Simulation summary

Compound & Case & Functional & Remark & Isotropic ³¹P hyperfine coupling constant [MHz] & Anisotropic part of the ³¹P hyperfine tensor, (A∥ − a$_{iso}$)/2 [MHz] \\
\hline
alpha-quartz SiO$_{2}$ & P$_\text{Si}$-N$_\text{O}$ complex, charge +1, spin 1/2, about C1 symmetry, nucleus: P with 3 O at 1.53 Å and 1 N at 1.62 Å, part of the defect, 1.62 Å from the atom with the most spin & DD-PBE0 on HSE06 geometries & the isotropic part lacks core polarization & -106 & 2.17 \\